Computed values

Rh5Te8 (P-3m1, #164) was studied in r²SCAN, where its interband ε2 (3 eV) equals 12 and its interband ε2 (5 eV) equals 7.0. Within r²SCAN, LaMgRh (Pnma, #62) is found to have an interband ε2 (3 eV) of 15 and an interband ε2 (5 eV) of 6.0. Within r²SCAN, CuS (P63mc, #186) is found to have an interband ε2 (3 eV) of 2.1 and an interband ε2 (5 eV) of 1.6. TaNi4Al3 (R-3m, #166) was studied in r²SCAN, where its interband ε2 (3 eV) equals 14 and its interband ε2 (5 eV) equals 11. Pd8AgBi2 (C2/m, #12) was studied in r²SCAN, where its interband ε2 (3 eV) equals 11 and its interband ε2 (5 eV) equals 6.1. Within r²SCAN, Hf6CN5 (C2/m, #12) is found to have an interband ε2 (3 eV) of 1.2 and an interband ε2 (5 eV) of 4.0. Fe5Ni2Ir (I4/mmm, #139) was studied in r²SCAN, where its interband ε2 (3 eV) equals 18 and its interband ε2 (5 eV) equals 6.4. LaAuSi (Immm, #71) was studied in r²SCAN, where its interband ε2 (3 eV) equals 9.0 and its interband ε2 (5 eV) equals 9.2.